{"formula": "hexagonal MoNbB₄", "sg": "No. 191", "case": "neutral V_Mo center, 24-atom cell, from the pure elements", "xc": "PBE", "remark": "doubtful: it includes the strain energy of another functional's geometry", "formation energy [eV]": -0.15}
{"formula": "cubic AlSb (aluminium antimonide)", "sg": "No. 216", "case": "neutral V_Sb center, 54-atom cell, Sb-rich", "xc": "PET-OMat-S (machine-learned potential)", "formation energy [eV]": 3.38}
{"formula": "trigonal Al₂Co", "sg": "No. 164", "case": "neutral Co_Al center, 27-atom cell, Co-rich", "xc": "PBE", "formation energy [eV]": -0.01}
{"formula": "trigonal TiPBr", "sg": "No. 156", "case": "neutral Ti_P center, 27-atom cell, from the pure elements", "xc": "LDA", "remark": "doubtful: it includes the strain energy of another functional's geometry", "formation energy [eV]": 1.27}